Simulation summary

Within BLYP, neutral boron at an interstitial site in Ti6NO2 in P-31m, no. 162 (27-atom supercell) is found to have a DOS within ~0.4 eV of EF of 0.583 states/eV per atom.

Within TM, intermetallic ScZrRh2 in P4/mmm, no. 123 is found to have a DOS within ~0.4 eV of EF of 0.757 states/eV per atom.